First-principles data

## CaCoF4 (space group I41/a), (001) surface, 10.9 Å film
r2SCAN results
total magnetic moment per atom: 0.50 μ_B/atom

## Nb4VMn5 (space group P4/mmm), (110) surface, 8.5 Å film
PBEsol results
remark: doubtful
total magnetic moment per atom: 0.25 μ_B/atom

## CoCr2Te4 (space group C2/m), (110) surface, 11.2 Å film
r²SCAN+rVV10 results
total magnetic moment per atom: 1.06 μ_B/atom

## CdCl2-type CoCl$_2$ (space group R$\bar{3}$m, No. 166)
HSE06 results
total magnetic moment per atom: 1.00 μ_B/atom

## HoAu$_2$In intermetallic (space group Fm$\bar{3}$m, No. 225)
PBEsol+SOC results
total magnetic moment per atom: 0.87 μ_B/atom

## CoPt2Cu (space group R-3m)
LDA results
total magnetic moment per atom: 0.56 μ_B/atom

## cesium cobalt phosphide CsCo$_2$P$_2$ (space group I4/mmm, No. 139), (101) face, 14.1 Å thick film
optPBE-vdW results
total magnetic moment per atom: 0.07 μ_B/atom

## Ta$_2$Fe$_3$Ga intermetallic (space group P6$_3$/mmc, No. 194), (10$\bar{1}$0) face, 4.2 Å thick film
PBEsol results
total magnetic moment per atom: 0.72 μ_B/atom

## C1 Cr2 Ge2 La1 (space group P4/mmm, No. 123)
PBEsol results
remark: doubtful
total magnetic moment per atom: 0.17 μ_B/atom

## manganese iron cobalt germanide Mn$_6$FeCo$_3$Ge$_6$ (space group P312, No. 149)
PBEsol results
total magnetic moment per atom: 1.22 μ_B/atom

## Mn1 P1 Se4 (space group C2/m, No. 12)
rVV10 results
total magnetic moment per atom: 0.37 μ_B/atom

## Ti$_4$VIr$_3$ intermetallic (space group I4/mmm, No. 139), (100) face, 8.7 Å thick film
PBEsol results
total magnetic moment per atom: 0.20 μ_B/atom